[DFT (PBE)] TiCoNiSi6 (I4mm): N(E) within ~0.2 eV of EF = 0.330 states/eV per atom
[DFT (r2SCAN)] TaMoN(100) slab (P4/nmm), slab thickness = 6.1 Å: N(E) within ~0.2 eV of EF = 0.621 states/eV per atom
[optB86b-vdW] SiC (Ama2): N(E) within ~0.2 eV of EF = 0.191 states/eV per atom
[r2SCAN+rVV10] Cu3Ni (Pm-3m), (111) surface, 4.1 Å film (remark: doubtful): N(E) within ~0.2 eV of EF = 0.616 states/eV per atom